Computed values

formula, space group, case, functional, remark, result
GaAs (F-43m) with 6.25% of the As atoms replaced by Si (1.4×10²¹ cm⁻³), -, "without spin-orbit coupling, periodic arrangement of neutral dopant atoms, undoped bulk r2SCAN cell dimensions", HSE06 on r²SCAN geometries, not checked against measurements, "rms hole–impurity matrix element times supercell volume at momentum transfer 0.78 Å⁻¹, 0.29 eV from the band edge 87 eV Å³"
zinc-blende AlAs, F-43m, "Se on As's site, with the pure elements as reservoirs", r²SCAN with HSE06 band edges, not checked against measurements, defect formation energy E^f for a mid-gap Fermi level -0.37 eV; lowest-formation-energy charge state at midgap 1 e
amorphous InGaZnO4, -, "In atom (neighbours O at 2.09, 2.10, 2.14 and 2.45 Å; H at 1.79 Å; nearest metal Ga at 3.14 Å; 1.79 Å from the defect) at interstitial H (charge -1; as H on metal; nearest metals In at 1.8 Å, Zn at 2.0 Å, Ga at 2.9 Å, Ga at 3.0 Å and Ga at 3.2 Å)", HSE06 on r²SCAN geometries, "such values missed their lab check, which had only other elements; a learned potential made the glass; usually not the lowest form at this charge; includes a lasting rearrangement of the glass", ¹¹⁵In quadrupole coupling C_Q (eQV_zz/h) -299 MHz; asymmetry parameter η of the electric field gradient tensor 0.47
"slab model of the orthorhombic Pca21 Hf0.5Zr0.5O2 (001) surface (free-standing, 5 cation layers)", -, "clean slab, c as the polar axis, Hf layers alternating with Zr layers, sides named by the initial, as-cut polarization", r²SCAN+rVV10, "not checked against measurements; the film left that phase as it relaxed, and what it became depends on the search", "surface excess energy per unit area relative to the parent crystal, averaged over both sides 1.903 J m⁻²; ΔE_tot w.r.t. the bulk P21/c phase 667.4 meV per cation; E_vac(P+ face) − E_vac(P− face) 0.05 eV"
"4H-polytype SiC, (0001) surface with bilayer steps, remaining dangling bonds terminated by H", -, "reaction GeH4(g) → GeH3* + H* (dissociative adsorption; GeH3 goes to the C atom and H to the Si atom) at an atom of a step's edge and a top atom bonded to it (bare C and bare Si), slab model with a 2.62 nm² lateral cell", RPBE//r²SCAN+rVV10, r2SCAN+rVV10 missed its lab check on barriers, barrier height referenced to the adsorbed state 0.39 eV; transition-state energy relative to the separated reactants 0.36 eV; reverse reaction barrier 1.96 eV
"hydroxylated monoclinic ZrO2(-111), with 4.5 bridging OH per nm²", -, "C atom (in C11H24HfN3; bonded to H, 2 C and Hf; one of 5 alike) of reacted HfCp(NMe2)3 (turned into C11H24HfN3 (with H from the slab, on O)), coverage 0.75 per nm²", r²SCAN ΔSCF on r²SCAN+rVV10 geometries, not checked against measurements; other products may be lower, "C 1s core-level shift (CLS) referenced to the C atom with H, 2 C and Hf neighbors in an isolated HfCp(NMe2)3 molecule -0.20 eV; initial-state part of the C 1s shift (relative to C bonded to H, 2 C and Hf in gaseous HfCp(NMe2)3) 0.55 eV; final-state (screening) part of the C 1s shift (relative to C bonded to H, 2 C and Hf in gaseous HfCp(NMe2)3) -0.75 eV"
amorphous phase of In-Ga-Zn-O with 4:2:3 cation stoichiometry, -, "In atom (neighbours O at 2.08, 2.12, 2.13, 2.24 and 2.25 Å; nearest metal Ga at 3.19 Å; 2.34 Å from the defect) at an O vacancy (charge +2; the missing O was bonded to 2 In and 1 Ga; nearest metals In at 2.3 Å, In at 2.3 Å, Ga at 2.4 Å, Zn at 2.6 Å and Zn at 3.4 Å)", LAK ΔSCF on r²SCAN geometries, "not checked against measurements; a learned potential made the glass; without the cell's charged background, about 0.2 eV higher per unit of positive charge", "EB(In 3d) − ⟨EB(In 3d, defect-free film)⟩ 0.65 eV"
titanium cluster (n = 5) on a bare MgO(100) substrate, -, energetically preferred flat adsorption geometry, r²SCAN+rVV10, -, "shortest Ti-Ti distance in the cluster 2.42 angstrom; nearest-neighbour distance to surface O 1.97 angstrom; cluster charge by Bader (QTAIM) partitioning 0.15 e; net spin magnetisation of the cluster by Hirshfeld partitioning 3.6 μ_B; E_adh (vs. isolated cluster at its as-adsorbed geometry, positive if bound) 6.10 eV"
wurtzite AlN with Ga on 4.17% of the cation sites and Y on 4.17% of the cation sites, -, "stress-free, one quasi-random Al44Ga2Y2N48 cell, single domain", hybrid DFT (HSE06), not checked against measurements, elastic stiffness coefficient c11 (Voigt notation) 377 GPa; elastic stiffness coefficient c12 (Voigt notation) 141 GPa; elastic stiffness coefficient c13 (Voigt notation) 114 GPa; elastic stiffness coefficient c33 (Voigt notation) 354 GPa; elastic stiffness coefficient c44 (Voigt notation) 113 GPa
1L-MoSe2 on polar 1L-In2S3 (α-In2Se3 type), -, "commensurate 2×2/√3×√3 heterobilayer, twist angle 30°, strain applied to the polar layer, whose dipole points at MoSe2 on its 4-fold coordinated face", rev-vdW-DF2, not checked against measurements, "VBM energy difference ΔE_VBM (MoSe2 minus polar layer) 0.065 eV; MoSe2 VBM with respect to the vacuum level below the polar layer -7.006 eV; conduction band discontinuity, Ec(MoSe2) − Ec(polar layer) 0.307 eV; E_CBM(MoSe2) − E_vac(below the polar layer) -5.479 eV"
reaction CO2* → CO* + O* on Al/Ni-terminated NiAl(110) precovered with 4.3 CO per nm², -, slab area 0.94 × 10⁻¹⁴ cm² per cell, rev-vdW-DF2, the saddle is mainly another motion than the bond's breaking, "r(O···C) of the scissile bond in the transition structure 1.38 angstrom; rigid-slab imaginary frequency at the first-order saddle point, given as a positive number 101 cm⁻¹; net Bader charge on the adsorbate in the activated complex -1.12 e; ZPE correction to Ea,fwd -0.01 eV"
gas-phase ion-pair formation e⁻ + CH3CHFCH3 → iPr⁺ + F⁻ + e⁻, -, parent molecule: 2-fluoropropane, PBE0-D3(BJ)//ωB97X-D3(BJ), not checked against measurements, 0 K thermochemical threshold energy 8.89 eV
CHCNCH* fragmentation step giving CHNC* + CH* on an Ir(111) slab, -, -, rev-vdW-DF2, -, "breaking C–C bond length in the transition state 1.89 angstrom; rigid-slab imaginary frequency at the first-order saddle point, given as a positive number 556 cm⁻¹; net Bader charge on the adsorbate in the activated complex -0.57 e; ZPE correction to Ea,fwd -0.08 eV"
pristine W(110), -, "ordered monolayer of the carboxylic acid C11H5F17O2 (R-COOH → RCOO* + ½ H2, R = 1H,1H,2H,2H-perfluorodecyl)", rev-vdW-DF2, "not checked against measurements; a small difference, which magnifies errors; at one density or more, a carboxylate has bent over, and binds through its carbon too", grafting energy per additional molecule between grafting densities of 2.83 and 3.54 nm⁻² (negative = favourable) -3.1 eV
beta-Si3N4, -, "Ga on the Si site (GaSi), net magnetization 1 μB (q = 0), 0 μB (q = -1)", hybrid DFT (HSE06), "from an extrapolated curve; such barriers missed their lab check, and real ones can be far lower", "ΔEb for hole capture, q = -1 (classical, from potential energy curves along the configuration coordinate) 0.00 eV; Marcus barrier for hole capture in charge state -1 0.01 eV"
I substituting for one Ti atom at a depth of 1.1 Å in Si/Ti-terminated Ti5Si3(0001), -, -, rev-vdW-DF2, "metastable, as a structure with a displaced host atom lies over 1 eV lower", height of I relative to the top atomic plane of the clean surface -0.69 angstrom; shift of I from its lattice site 0.44 angstrom; shortest d(I–Si) 2.76 angstrom; shortest d(I–Ti) 2.84 angstrom; net Bader charge of I -0.51 e; max. host atom displacement 0.39 angstrom